Calculated properties

clean (100) surface of TiN, reaction PC4H10O3* → C4H8 + PH2O3* at a full inhibitor layer of butylphosphonic acid (bound by BuPO3H2 → PC4H10O3* + ½ H2; 5.6 per nm²), 1.78 nm² periodic slab model
functional: rev-vdW-DF2//r2SCAN+rVV10
remark: r2SCAN+rVV10 missed its lab check on layers' densities and losses; other bonds change too; the saddle may be that of another motion
activation energy (E$_{act}$): 4.24 eV

clean (110) facet of Mo, reaction C2H5O* → C2H4O + H* at a full inhibitor layer of ethanol (bound by EtOH → C2H5O* + ½ H2; 5.9 per nm²), 1.54 nm² periodic slab model
functional: transition-state theory on r2SCAN+rVV10
remark: this method missed its lab check on layers' densities and losses; the initial surface has a lower form; with estimated vibrations
decadic logarithm of the prefactor k$_0$ (in s⁻¹) for the forward step at 250 °C: 13.2
log10[k₊ (s⁻¹)] for the forward reaction at 250 °C: 9.1

clean (110) facet of Cu, reaction [C6H6N]* + HfCl4 → Cl* + [C6H6N]HfCl3* at a full inhibitor layer of aniline (bound by aniline → C6H6N* + ½ H2; 3.7 per nm²), cell footprint 1.08 nm², gas pressure set to 10 Pa
functional: transition-state theory on r2SCAN+rVV10
remark: not checked against measurements; the product can fall back, so it assumes a further step that takes 1 s; the top may be a constrained point on the way into the layer; with estimated vibrations
log10 of the net rate per site in s⁻¹ at 150 °C, ignoring competing reactions: -8.8
log10 of the net rate per site in s⁻¹ at 250 °C, ignoring competing reactions: -9.5
log10 of the net rate per site in s⁻¹ at 350 °C, ignoring competing reactions: -9.9

amorphous SiO$_2$ surface with an OH density of 4.1 nm⁻², reaction O-[C5H10F3Si]* + Ru(EtCp)2 → O-Ru(EtCp)* + [C5H10F3Si]EtCp (Ru(EtCp)2 = bis(ethylcyclopentadienyl)ruthenium) at a full inhibitor layer of (dimethylamino)dimethyl(3,3,3-trifluoropropyl)silane (bound by SiMe2(C2H4CF3)(NMe2) + H* → SiC5H10F3* + C2H7N; 2.1 per nm²), less one molecule per cell,, cell footprint 1.45 nm², gas pressure set to 10 Pa
functional: transition-state theory on HSE06-D3(BJ)//r2SCAN+rVV10
remark: not checked against measurements; a higher saddle may lie on the way; an unconfirmed saddle; one patch of a glass that a learned potential made; the slab has a lower form; with estimated vibrations
log10(k/s⁻¹) from the adsorbed state at 250 °C: -28.8

hydroxylated m-ZrO$_2$(-111) with 4.5 bridging OH/nm², reaction Ru(cymene)(chd) → Ru(cymene)* + chd (Ru(cymene)(chd) = (1,3-cyclohexadiene)(p-cymene)ruthenium), cell footprint 1.33 nm², gas pressure set to 10 Pa
functional: transition-state theory on HSE06-D3(BJ)//r2SCAN+rVV10
remark: not checked against measurements; other bonds change too
E$_a$ for desorption of the gaseous product (Arrhenius, 250 °C): 0.66 eV
base-10 logarithm of the product desorption rate constant in s⁻¹ at 250 °C: 9.9

clean (110) facet of W, reaction HfI4 → HfI4* (between the inhibitors) at a full inhibitor layer of (dimethylamino)trimethylsilane (bound by SiMe3(NMe2) → SiC5H14N* + ½ H2; 2.0 per nm²), cell footprint 1.48 nm², gas pressure set to 10 Pa
functional: transition-state theory on optB88-vdW//r2SCAN+rVV10
remark: not checked against measurements; from a constrained structure, not a true saddle; other bonds change too; the inhibitors move aside, over an unknown barrier; the top may be a constrained point on the way into the layer; with estimated vibrations
log10 of the net rate per site in s⁻¹ at 250 °C, ignoring competing reactions: 2.3
log10 of the net rate per site in s⁻¹ at 350 °C, ignoring competing reactions: 1.7

clean (0001) facet of Ru, reaction HfCp(NMe2)3 → Hf(C5H5)(NMe2)2* + NMe2* (HfCp(NMe2)3 = (cyclopentadienyl)tris(dimethylamido)hafnium) at a full inhibitor layer of (dimethylamino)dimethyl(octyl)silane (bound by SiMe2(nOct)(NMe2) → SiC12H28N* + ½ H2; 1.9 per nm²), less one molecule per cell,, 1.57 nm² periodic slab model
functional: r2SCAN+rVV10
remark: not checked against measurements; the inhibitors move aside, over an unknown barrier; the reference layer relaxed to a lower form
apparent activation energy relative to the separated reactants: 0.51 eV
E$_a$ from the adsorbed state: 1.84 eV
ΔE$_{TS}$, inhibited minus uninhibited surface, each at its best site: 3.00 eV
reaction energy to the adsorbed products, relative to the separated reactants: -0.12 eV

amorphous Si2N2O with 1.7 NH2, 3.4 OH and 3.4 NH per nm², reaction N-H* + Ru(EtCp)2 → N-Ru(EtCp)* + EtCpH (Ru(EtCp)2 = bis(ethylcyclopentadienyl)ruthenium) at a full inhibitor layer of (dimethylamino)trimethylsilane (bound by SiMe3(NMe2) + H* → SiC3H9* + C2H7N; 2.5 per nm²), less one molecule per cell,, 1.18 nm² cell, gas at 10 Pa
functional: transition-state theory on rev-vdW-DF2//r2SCAN+rVV10
remark: not checked against measurements; its edge-sharing tetrahedra may be unusually reactive; one patch of a glass that a learned potential made; the slab has a lower form; with estimated vibrations
log10 of the net rate per site in s⁻¹ at 150 °C, ignoring competing reactions: -26.4
log10 of the net rate per site in s⁻¹ at 250 °C, ignoring competing reactions: -21.7
log10 of the net rate per site in s⁻¹ at 350 °C, ignoring competing reactions: -18.4